compound; space group; measured; theory; result
YCo2B2; #139; -; DFT-r2SCAN; "dip position in the reflection spectrum 410 nm; reflectivity at the dip wavelength 34 %"
C14H16Cu2I2N2S; #2; -; r2SCAN+rVV10; volume per atom 12 Å³/atom
C14H16Cl2PtS2; #2; -; r2SCAN+rVV10; "Cl 3p electron count per atom (filled states) 5.5; VBM-referenced center of mass of the occupied Cl 3p partial DOS -2.18 eV"
VRu2Rh; #123; -; DFT-r2SCAN; "average Bader charge of V 1.23 e; average Bader charge of Ru -0.32 e; average Bader charge of Rh -0.59 e"
Y4Si3S12; #14; Y4Si3S12 (trigonal, R3c): density 3.5 g/cm³ (X-ray density); DFT-r2SCAN; "energy above the convex hull 0.0 meV per atom; cohesive energy per atom 5.10 eV atom⁻¹; theoretical density 3.12 g/cm³"
MgTa3Ru4; #139; -; DFT-r2SCAN; "interband ε2 at 3 eV 26; interband ε2 at 5 eV 15"
CaCu4Si3; #123; -; DFT-r2SCAN; volume per atom 15 Å³/atom
CsAg2PS4; #23; -; r2SCAN+rVV10; "distance between the nearest phosphorus and sulfur atoms 2.06 angstrom; distance between the nearest silver and sulfur atoms 2.44 angstrom; distance between the nearest cesium and sulfur atoms 3.41 angstrom"